Hf0.5Zr0.5O2 in the centrosymmetric orthorhombic Pbcn structure with tantalum substituting for 12.5% of the cations and nitrogen for 6.25% of the anions, zero external stress, random alloy modelled by one Hf14Zr14Ta4O60N4 SQS
functional: GGA-PBEsol
remark: not checked against measurements
energy relative to the polar Pca21 phase: 76.4 meV per formula unit

antipolar orthorhombic Hf0.5Zr0.5O2 (space group Pbca) in which lanthanum and cerium substitute for 6.25% and 3.12% of the cations, respectively, and 1.56% of the oxygen sites are left empty to compensate, zero external stress, random alloy modelled by one Zr15Hf14La2CeO63 SQS
functional: r2SCAN meta-GGA
remark: not checked against measurements
energy relative to the polar Pca21 phase: -4.1 meV per formula unit